Within r²SCAN+D3(BJ), a (010)-oriented Ti₃TaW₄ surface (Cmm2) (9.0 Å thick) is found to have a density of electronic states g(E) within roughly 0.2 eV on either side of the Fermi level of 1.268 states/eV per atom.
Within DD-r²SCANH, sodalite-type Ca₄Al₆O₁₃ is found to have a theoretical largest spacing between adjacent energy levels near the Fermi level of 7.663 eV and a theoretical ε(lowest unoccupied) − ε(highest occupied) of 7.663 eV.